r²SCAN gives helium trapped by the nickel vacancy in nickel monoaluminide (NiAl) [#221] (He next to 8 Al and 6 Ni) a Bader charge on He of -0.15 e and a volume of the He atom's Bader basin of 5.2 Å^3. HSE06 on r2SCAN geometries predicts that a Ga atom (bonded to 4 O; 2.80 Å from the defect) at an O vacancy holding two H (charge 0; as two H on metals; the missing O was bonded to 1 Ga and 3 Zn; nearest metals Ga at 1.6 Å, Zn at 2.1 Å, Zn at 2.2 Å, Zn at 3.0 Å and Zn at 3.5 Å) in amorphous GaZnO_x (Ga/Zn = 1/5) (remark: such values missed their lab check; a learned potential made the glass; includes a lasting rearrangement of the glass) has a C_Q (e²qQ/h) of ⁷¹Ga of -18.9 MHz. PBEsol ΔSCF on r2SCAN+rVV10 geometries predicts that a surface N atom (bonded to H and 3 Ta, and to Ta of the adsorbate; 0.1 Å above the adsorbate-free surface's top heavy atom; one of 2 alike) beside the adsorbed product of the step N-TaCl4* + H → N-TaCl3* + HCl (earlier: TaCl5 binds at N-H and loses Cl as HCl) on θ-TaN(0001), with a full layer of NH in the places of the next N (coverage 1.12 per nm²) (remark: its lab check passed, but had no case like this; an idealized termination; the program warned about the relaxation's electronic state; the slab is probably too thin, so it may be 0.4 eV off; the product may have lower forms) has a N 1s core-level binding energy relative to EF (calibrated against one experimental peak) of 397.68 eV and a nitrogen 1s core-electron binding energy shift (ΔCEBE) from the same level in the substrate of -0.54 eV. HSE06 predicts that Mg on Si's site next to Mg on Si's site in alpha-quartz SiO2 [P3221] (charge -1, spin 1/2, about C1 symmetry, nucleus: Si with 4 O at 1.56 to 1.64 Å, 3.88 Å from the atom with the most spin) (remark: the isotropic part lacks core polarization) has a smallest-magnitude principal value of the ²⁹Si hyperfine tensor of -1.81 MHz, a median-magnitude eigenvalue of A(²⁹Si) of -2.13 MHz and a largest-magnitude principal value of the ²⁹Si hyperfine tensor of -3.75 MHz. r²SCAN predicts that W replacing Cu at the Σ5 [001](210) symmetrical tilt boundary of fcc Cu (one W atom per 0.14 nm² of boundary, pulled along its normal at 0 K with the lateral lattice held, 30-site bicrystal 3.6 Å across at its narrowest with boundaries 12 Å apart, strain counted from the clean bicrystal's length, tension positive) (remark: not fully relaxed) has an axial stress at an applied strain of 27% of 14.7 GPa. HSE06 predicts that the Hf(Al)–C(N) complex in wurtzite aluminum nitride [#186] (charge -1, spin 1/2, about Cs symmetry, nucleus: Al with 4 N at 1.85 to 1.91 Å, 5.29 Å from the atom with the most spin) (remark: the isotropic part lacks core polarization) has a principal ²⁷Al hyperfine coupling of smallest magnitude of 30.7 MHz, an intermediate-magnitude principal value of the ²⁷Al hyperfine tensor of 31.1 MHz and a ²⁷Al principal hyperfine constant Aii (largest in magnitude) of 35.6 MHz. PBEsol predicts that grain boundary diffusion of Ta along the Σ5 (310)[001] symmetric tilt grain boundary in fcc Rh (remark: the same calculation in r2SCAN missed its lab check) has a substitutional Ta energy relative to the most stable Ta site there of 0.00 eV, an energy of the Ta_Rh–V_Rh pair relative to the most stable Ta state there of 1.44 eV and an E(Ta interstitial or interstitialcy) − E(most stable Ta state there) of 1.02 eV. r2SCAN+rVV10 predicts that Hf[N(CH3)2]4 adsorbed on a bare NiO(100) slab (coverage 0.73 per nm², intact) (remark: no Hubbard U) has a net QTAIM charge of the adsorbate of 0.21 e, a vacuum energy level shift on adsorption of -0.62 eV and a magnitude of the net Hirshfeld spin moment on the adsorbate of 0.02 μ_B. r2SCAN+rVV10 predicts that Lu-doped m-HfO2 (P21/c), 6.25 cat% Lu, with 1.56% compensating O vacancies (clamped to the polar phase's (111) plane at +2% biaxial strain, in its own lowest orientation, one quasi-random Hf30Lu2O63 cell) has a calculated density of 10.426 g/cm^3 and an effective infrared-active mode frequency of 337 cm⁻¹. PBEsol ΔSCF on r2SCAN+rVV10 geometries predicts that a Ti atom (bonded to 4 N, and to As of the surface) of intact adsorbed Ti(NMe2)4 on clean (110) surface of GaAs (coverage 0.74 per nm²) (remark: its lab check passed, but had no case like this; its calibration, in a metal, may not carry over; less sure, as electrons probably drifted into a level that the hole pulls down; less sure for a transition metal in a compound) has a Ti 2p3/2 BE (vs. E_vac of the adsorbate-free surface, one-point calibration to experiment) of 460.79 eV. DD-PBE0 on HSE06 geometries gives the H(i)–Zn(Al) complex in alpha-alumina [#167] (charge +1, spin 1/2, about C1 symmetry, nucleus: O with 3 Al at 1.89 to 1.98 Å, with the most spin) an isotropic hyperfine interaction with the oxygen-17 nucleus of -57.4 MHz, an anisotropic ¹⁷O hyperfine coupling constant b (A∥ = a + 2b) of -120 MHz, a nuclear quadrupole coupling constant of ¹⁷O of -12.9 MHz and a spin density integrated over the atom's Voronoi cell of 0.769 electrons. HSE06-D3(BJ)//r2SCAN+rVV10 gives the etch step (*Si)(*SiH)2Si• + F2(g) → (*Si)(*SiH)2SiF + F(g) (the dangling bond taking F from F2) on hydrogen-terminated silicon (110) with one Si-H bond per top-layer atom (1.25 nm² cell) (remark: this method missed its lab check on barriers; no saddle was found; other bonds change too; semilocal DFT tends to lower or remove radicals' barriers) an overall energy barrier (largest increase from any state to a subsequent one, including desorption) of 3.47 eV. r²SCAN predicts that Co [P63/mmc] (under a constant hydrostatic pressure of 8 GPa, in tension along [0001], other stresses relaxed, stress and strain counted from the hydrostatic state) (remark: past the first instability in PBEsol) has a true tensile stress σ at ε = 12.5% of 33.2 GPa, a true tensile stress σ at ε = 15% of 36.4 GPa, a true tensile stress σ at ε = 17.5% of 38.7 GPa, a true tensile stress σ at ε = 20% of 40.6 GPa, a true tensile stress σ at ε = 22.5% of 42.5 GPa and a true tensile stress σ at ε = 25% of 44.1 GPa. HSE06 on r2SCAN geometries predicts that an O atom (bonded to 1 Ga and 2 Zn; 2.86 Å from the defect) at interstitial H (charge -1; as H on metal; nearest metals Ga at 1.6 Å, Zn at 1.7 Å, Zn at 2.7 Å, Ga at 2.7 Å and Ga at 3.2 Å) in amorphous Ga-Zn oxide (Ga:Zn = 1:1) (remark: such values missed their lab check; a learned potential made the glass; usually not the lowest form at this charge; includes a lasting rearrangement of the glass) has a ¹⁷O quadrupolar coupling constant C_Q of 5.00 MHz. HSE06 on r2SCAN geometries predicts that a Zn atom (bonded to 4 O; 3.76 Å from the defect) at an O vacancy holding one H (charge +1; as H on metal; the missing O was bonded to 4 Zn; nearest metals Zn at 1.9 Å, Zn at 1.9 Å, Zn at 2.1 Å, Zn at 2.6 Å and Zn at 3.2 Å) in amorphous InZnO_x (In/Zn = 1/5) (remark: such values missed their lab check; a learned potential made the glass) has a C_Q (e²qQ/h) of ⁶⁷Zn of 10.3 MHz. r2SCAN on r2SCAN+rVV10 geometries predicts that a C atom (in C2H6Al; bonded to 3 H and Al; one of 2 alike) of the adsorbed product of the step S-H* + AlMe3 → S-AlMe2* + CH4 on Ge(100)-(2×1) with one SH and one H coadsorbed on each dimer in a non-alternating arrangement along the row (coverage 0.78 per nm²) (remark: the product may have lower forms) has a Bader charge on C in the ground state of -0.62 e, an atoms-in-molecules (AIM) charge on C with the core vacancy present and its charge counted of -1.36 e, an adsorbate's uptake of Bader electrons in response to core ionisation (overstates the charge transfer) of 0.14 and a range of initial-state C 1s core-level shifts among like atoms (max − min) of 0.14 eV. HSE06 predicts that the V(Ga)–Ca(Ga) complex in wurtzite gallium nitride (net spin 1 μB at charge +1 and 0 μB at charge 0) (remark: the same atoms are lower as another defect; such energies were too low in their lab check) has a vertical emission energy for radiative electron capture at charge state +1 of 1.59 eV, a vertical electron photoionization energy of the defect in charge state 0 of 2.84 eV, an Eem for hole capture at q = 0 (vertical, if radiative) of 0.37 eV and a vertical optical ionization energy, hole to the valence band, initial charge state +1 of 1.62 eV. PBEsol predicts that F diffusion along the Σ11 (332)[1-10] symmetric tilt grain boundary in bcc Mo (remark: the same calculation in r2SCAN missed its lab check) has an activation energy for diffusion along [1-10] (including any defect formation energy) of 2.10 eV, an activation energy for diffusion along [11-3] (including any defect formation energy) of 0.99 eV, an activation energy difference relative to bulk diffusion, along the easiest direction of 0.34 eV and a Qgb,min − Q_bulk + E_seg of -1.95 eV. r2SCAN on r2SCAN+rVV10 geometries predicts that intact adsorbed Co(CO)3(NO) on amorphous HfO2 with 6.7 OH groups/nm² (coverage 0.84 per nm²) (remark: one small patch, and a learned potential made the glass) has a vacuum level (VL) shift due to the adsorbate, referenced to the adsorbate-free surface of -0.04 eV. LAK on r2SCAN geometries predicts that an O atom (neighbours Ga at 1.85 Å (which has 4 O), Ga at 1.86 Å (5 O), In at 2.20 Å (4 O); 3.64 Å from the defect) at an O vacancy holding one H (charge 0; as H on metal; the missing O was bonded to 1 In and 3 Ga; nearest metals Ga at 1.4 Å, Ga at 2.2 Å, In at 2.3 Å, Ga at 2.7 Å and Ga at 3.3 Å) in amorphous In-Ga oxide (In:Ga = 1:2) (remark: a learned potential made the glass; it may ionize in a larger cell; this form is never the stable one in HSE06) has a local s spin magnetization inside the PAW sphere of 0.008 electrons and a p spin population ρp inside the atom's PAW sphere of 0.033 electrons. r2SCAN on r2SCAN+rVV10 geometries predicts that reacted SOCl2 (split into S (on W), O (on W) and 2 × Cl (on W)) on clean W(110) (coverage 0.88 per nm²) (remark: other products may be lower) has a work function with the adsorbate present of 4.67 eV. r²SCAN predicts that an O atom (bonded to 4 In; 3.31 Å from the defect) at an O vacancy (charge +2; the missing O was bonded to 2 In and 1 Ga; nearest metals Ga at 2.2 Å, In at 2.3 Å, In at 2.4 Å, Zn at 3.0 Å and In at 3.0 Å) in In-Ga-Zn oxide (amorphous, 4:1:1 metal atomic ratio) (remark: not checked against measurements; a learned potential made the glass; includes a lasting rearrangement of the glass; without the cell's charged background, about 0.2 eV higher per unit of positive charge; with the core hole its sign may differ) has an O 1s binding energy shift in the initial-state approximation, relative to the O mean in the pristine film of -0.04 eV and an initial-state chemical shift of the O 1s XPS binding energy from the same atom's defect-free value of 0.13 eV. HSE06 predicts that Os(Sn) in rutile tin dioxide [#136] (in its lowest form at each charge) (remark: not checked against measurements) has a relaxation volume of the defect with charge +1, electron chemical potential at the VBM of -4.6 Å^3 and a relaxation volume in charge state +1 with the Fermi level at the conduction band minimum of 4.2 Å^3. LDA gives Pca2₁ HfO2 with Ca on 6.25% and Ta on 12.5% of the cation sites (stress-free, one quasi-random Hf26Ta4Ca2O64 cell, uniform polarization reversal with the polar and spacer layers swapping roles) (remark: not checked against measurements; the band's highest image may be no saddle) a barrier height for polarization switching of 109.2 meV per formula unit. r²SCAN predicts that the C(Si)–B(Si) complex in 3C-silicon carbide [#216] (in its lowest form at each charge) (remark: not checked against measurements) has a minimum principal component of the elastic dipole tensor for q = 0 (positive = expansive) of -23.3 eV, a median of the three elastic dipole tensor eigenvalues for the defect with charge 0 (positive when the crystal tends to expand) of -22.3 eV and a largest principal value of the elastic dipole tensor in charge state 0 (positive for lattice expansion) of -11.1 eV. LDA gives perovskite (SrZrO3)_8 containing 1 Zr-site In and 1 O-site F (lowest arrangement found, stress-free, space group P1, pseudocubic axes a ≤ b ≤ c) (remark: the same calculation in PBEsol on the r2SCAN+rVV10 structure missed its lab check) an ε∞,aa of 4.54, a bb component of the electronic dielectric tensor of 4.55 and a clamped-ion dielectric constant in the c direction of 4.43. rev-vdW-DF2 predicts that the reaction Zr(MeCp)2* → Zr(MeCp)* + (MeCp)* on Si-terminated ZrSi2(021) (axes c < a < b) (remark: this method puts whole depositions too far uphill) has a reaction energy for separately adsorbed reactants and products of -0.33 eV. r²SCAN predicts that hydrogen interstitial (H_i) in amorphous In-Y oxide with In:Y = 5:1 (charge -1, as a hydroxyl whose O is bonded to In at 2.13 Å, In at 2.16 Å, Y at 2.37 Å, with the next O 1.53 Å from H) (remark: a learned potential made the glass; this method's wavenumbers just missed their lab check) has a calculated harmonic O-H stretch frequency of 2646 cm⁻¹, an O–H distance of 1.018 angstrom and a Bader charge on H of 0.62 e. rev-vdW-DF2 gives the band of the C-H stretch of CH3 bonded to N (the highest in wavenumber of 4 such; one mode per cell) at the reacting site after the step Hf(NMe2)4 → Hf(NMe2)3* + NMe2* on Ru(0001) with hcp-site O at one-quarter-monolayer coverage in a (2×2) arrangement (1.0 nm² cell) (remark: the product may have lower forms) an average length of the stretching bonds of 1.100 angstrom. BEEF-vdW on rev-vdW-DF2 geometries gives an ordered monolayer of the phosphonic acid C2H7O3P (R-PO(OH)2 → RPO3H* + H*, R = ethyl, H* on a surface anion) on adsorbate-free rutile-type TiO2(110) (2.61 molecules per nm², 1 per cell) (remark: this kind of calculation missed its lab check; sensitive to the slab's thickness; such changes were mostly too negative) a change in work function after coating, taken as the vacuum-level step with band bending neglected of -1.37 eV. r²SCAN predicts that a Zn atom (bonded to 4 O; to 5 O without the defect; 2.39 Å from the defect) at an O vacancy (charge 0; the missing O was bonded to 2 Ga and 1 Zn; nearest metals Ga at 1.0 Å, Ga at 2.0 Å, Zn at 2.4 Å, Zn at 3.1 Å and Zn at 3.6 Å) in In-Ga-Zn oxide (amorphous, 1:3:6 metal atomic ratio) (remark: such values missed their lab check; a learned potential made the glass) has a C_Q (e²qQ/h) of ⁶⁷Zn of -17.0 MHz and an EFG asymmetry parameter η of 0.55. ωB97X-D3(BJ) predicts that the gas-phase reaction Ru(C2H5)(C5H5)(CO)2 + PH3 → Ru(C2H5)(PH2)(CO)2 + C5H6 has a first reactant's reacting Ru–C bond length of 2.25 angstrom, a Mayer bond order of the first reactant's reacting ruthenium–carbon bond of 1.82, a Ru Hirshfeld charge (first reactant) of 0.33 e, a separation between the H and P atoms of the second reactant's reacting bond of 1.42 angstrom and a BO_Mayer(H–P) of the reacting bond in reactant 2 of 0.98.